{"formula": "cubic Cu", "sg": "Fm3̄m, No. 225", "case": "interstitial H paired with Ta substituting for Cu, 108-site cell, d_pair = 3.21 Å, 3 host neighbors in common, CN(H–Cu) = 6", "xc": "r2SCAN meta-GGA", "excess relaxation volume of the pair over the two separated defects combined [Å^3]": 0.1, "largest shift in position of any host atom [Å]": 0.08, "Bader charge on Ta [e]": 1.16, "shortest tantalum-copper distance [Å]": 2.56, "displacement of Ta from the ideal lattice site [Å]": 0.05, "Bader charge on H [e]": -0.26}